Calculated properties

Compound	Space group	Case	Functional	Remark	Result
NiClI	R3m	at 4 GPa	LDA	without LO-TO splitting	ω_max(Γ) 247 1/cm
CdSnF6	R-3	+1.5% biaxial strain in the (0001) plane	PBE0	-	computed electronic band gap 6.69 eV